| formula | symmetry | method | result |
|---|---|---|---|
| Hf2IrPt | Cmcm | DFT-r2SCAN | partial DOS of Hf 5d states at EF per eV and Hf atom 0.53; partial DOS of Ir 5d states at EF per eV and Ir atom 0.22; partial DOS of Pt 5d states at EF per eV and Pt atom 0.20 |
| Ba2AgAu4Zn3 | P-4m2 | DFT-r2SCAN | partial DOS of Ba 5d states at EF per eV and Ba atom 0.60; partial DOS of Ag 4d states at EF per eV and Ag atom 0.033; partial DOS of Au 5d states at EF per eV and Au atom 0.056; partial DOS of Zn 3d states at EF per eV and Zn atom 0.005 |
| Y3NiSn5 | P-62m | DFT-r2SCAN | partial DOS of Y 4d states at EF per eV and Y atom 0.86; partial DOS of Ni 3d states at EF per eV and Ni atom 0.53; partial DOS of Sn 5s states at EF per eV and Sn atom 0.096; partial DOS of Sn 5p states at EF per eV and Sn atom 0.35 |
| LaNiNb2N4 | Cmcm | DFT-r2SCAN | partial DOS of La 5d states at EF per eV and La atom 0.025; partial DOS of La 4f states at EF per eV and La atom 0.014; partial DOS of Ni 3d states at EF per eV and Ni atom 0.18; partial DOS of Nb 4d states at EF per eV and Nb atom 0.23; partial DOS of N 2p states at EF per eV and N atom 0.051 |